Simulation summary

TlAuS [Cmcm, No. 63] / vdW-DF-cx / magnetic moment per atom 0.00 μB/atom
PrH3 [I4/mmm] / r²SCAN (remark: 4f moments left out) / magnetic moment per atom 0.00 μB/atom
BaIr2BP [I4mm, No. 107] / r²SCAN / magnetic moment per atom 0.00 μB/atom
Cs2SnGeBr6 [Amm2] / r2SCAN+rVV10 / magnetic moment per atom 0.00 μB/atom
LuScPt2 [Fm-3m, No. 225] / PBEsol / magnetic moment per atom 0.00 μB/atom
CsSn(CO3)F [Cm, No. 8] / r²SCAN / magnetic moment per atom 0.00 μB/atom
MgPt2Si [P21] / r²SCAN / magnetic moment per atom 0.00 μB/atom
Cs3InF6 [P21/c, No. 14] / r²SCAN / magnetic moment per atom 0.00 μB/atom